| Formula | Space group | Functional | Result |
|---|---|---|---|
| SrZnCuGe2 | I-4m2 | GGA-PBEsol | N(E) within ~0.2 eV of E_F 0.234 states/eV per atom; Hill shear modulus 45.52 GPa; Hill-averaged Young's modulus 113.2 GPa; stiffness matrix element C11 142.3 GPa; stiffness matrix element C12 27.67 GPa; stiffness matrix element C13 47.25 GPa |
| Zn3Cu | P63/mmc | r²SCAN | N(E) within ~0.2 eV of E_F 0.238 states/eV per atom |